First-principles data

crystal & case & method & remark & result \\
\hline
reaction Mo((CH3)3CN)2(N(CH3)2)2* → Mo((CH3)3CN)2(N(CH3)2)* + N(CH3)2* on Si-terminated tetragonal MoSi2(112) precovered with 3.6 I per nm² & periodic surface cell of 1.65 square nanometres & rev-vdW-DF2 & this method missed its lab check on clean surfaces' barriers; no saddle was found on the path & top of the proposed energy profile, referenced to the adsorbed reactant 0.95 eV \\
the reaction SiH2OC(CF3)(CHC(CF3)(O))* → SiHOC(CF3)(CHC(CF3)(O))* + H* on Ir(100) & - & rev-vdW-DF2 & this method missed its lab check; no saddle was found on the path & top of the proposed energy profile, referenced to the adsorbed reactant 0.12 eV \\
Al(CH$_{3}$)$_{3}$* dissociation to Al(CH$_{3}$)$_{2}$* and CH$_{3}$* on the Al-terminated Al$_{3}$Ti(110) surface at a precoverage of 17.9 Ti nm⁻² & periodic surface cell of 1.4 square nanometres & RPBE//rev-vdW-DF2 & the surface itself rearranges; the program warned about an electronic state; an adsorbed state may be short-lived; it may split as it lands; no saddle was found on the path & top of the proposed energy profile, referenced to the adsorbed reactant 0.13 eV \\
dissociation of adsorbed Ta(CH$_{3}$)$_{3}$(NH$_{2}$)Cl$_{2}$ to adsorbed Ta(CH$_{3}$)$_{2}$(NH$_{2}$)Cl$_{2}$ and CH$_{3}$ on N-terminated ε-TaN(10-11) & - & optB88-vdW//rev-vdW-DF2 & the same calculation in rev-vdW-DF2 missed its lab check; a bond is so stretched that an adsorbate may be little more than its pieces; a pose with a barely broken bond is lower; no saddle was found on the path; further bonds break past the saddle & top of the proposed energy profile, referenced to the adsorbed reactant 0.00 eV \\
SiFI* dissociation to SiF* + I* on the Ti$_{5}$Si$_{3}$(0001) surface exposing both Si and Ti & - & optB88-vdW//rev-vdW-DF2 & the same calculation in rev-vdW-DF2 missed its lab check; the program warned about an electronic state; the barrier may be far too high, as the top wasn't joined to the reactant; no saddle, as the path falls straight to the products & top of the proposed energy profile, referenced to the adsorbed reactant 0.68 eV \\
surface reaction SiH$_{2}$SiH$_{2}$(a) → 2 SiH$_{2}$(a) on Si-terminated Mo$_{3}$Si (110) precovered with 4.4 Cl per square nanometre & periodic surface cell of 1.35 square nanometres & RPBE//rev-vdW-DF2 & the barrier may be too high, as the path starts above the reactants' lowest state; no saddle was found on the path & top of the proposed energy profile, referenced to the adsorbed reactant 0.59 eV; maximum energy along the proposed path relative to the separately adsorbed products 0.87 eV; gas-referenced peak energy of the proposed pathway relative to that on the bare surface -0.32 eV \\
decomposition of Co(CO)$_{3}$(NO)* to Co(CO)$_{2}$(NO)* + CO* on CO-covered Co/Si-terminated CoSi(100) at 3.4 CO/nm² & periodic surface cell of 1.17 square nanometres & RPBE//rev-vdW-DF2 & an adsorbed state may be short-lived; it may split as it lands; no saddle, as the path falls straight to the products; further bonds break past the saddle & top of the proposed energy profile, referenced to the adsorbed reactant 0.36 eV \\
the reaction MoO2I2* → MoO2I* + I* on Mo(321) precovered with 16.2 B per nm² & 1.11 nm² cell & RPBE//rev-vdW-DF2 & it may split as it lands; the search may have missed a lower arrangement of the layer; no saddle was found on the path; the top lies below the separated reactants or products & top of the proposed energy profile, referenced to the adsorbed reactant -0.31 eV \\
the reaction CuI* → Cu* + I* on Al-terminated θ-CuAl2(001) precovered with 19.2 H per nm² & 1.46 nm² cell & optB88-vdW//rev-vdW-DF2 & the same calculation in rev-vdW-DF2 missed its lab check on clean surfaces' barriers; the layer rearranges into a higher form than its reference, and a lower one may exist; no saddle was found on the path & top of the proposed energy profile, referenced to the adsorbed reactant 0.68 eV; maximum energy along the proposed path relative to the separately adsorbed products 0.66 eV; barrier along the proposed path, relative to the gas-phase reactant -2.59 eV; gas-referenced peak energy of the proposed pathway relative to that on the bare surface 0.32 eV \\
I loss from SiH$_{2}$I$_{2}$* to form SiH$_{2}$I* and I* on the Si-terminated (111) facet of C54-type TiSi$_{2}$ already bearing 10.3 Cl adatoms per nm² & periodic surface cell of 1.36 square nanometres & rev-vdW-DF2 & this method missed its lab check on clean surfaces' barriers; the surface itself rearranges; the layer rearranges into a lower form than its reference; the layer has a lower arrangement that the search missed; the barrier may be too high, as the path starts above the reactants' lowest state; counts from the reactant's rearranged layer; the top may be too high, as its layer is in a higher form than the reactant's; may include a further rebuilding of the surface; no saddle was found on the path & top of the proposed energy profile, referenced to the adsorbed reactant 2.32 eV \\
reaction Al(iPr-amd)I2* → Al(iPr-amd)I* + I* on Al/Cu-terminated η2-CuAl(001) (axes b < c < a) & iPr-amd: N,N'-diisopropylacetamidinate & r2SCAN+rVV10//rev-vdW-DF2 & the same calculation in rev-vdW-DF2 missed its lab check; no saddle, as the path falls straight to the products & top of the proposed energy profile, referenced to the adsorbed reactant 0.00 eV; barrier along the proposed path, relative to the gas-phase reactant -2.07 eV \\
the reaction Al(CH3O)* → Al* + CH3O* on Al-terminated D023-ZrAl3(110) & - & r2SCAN+rVV10//rev-vdW-DF2 & the same calculation in rev-vdW-DF2 missed its lab check; the barrier may be far too high, as the top wasn't joined to the reactant; no saddle, as the path falls straight to the products & top of the proposed energy profile, referenced to the adsorbed reactant 0.41 eV \\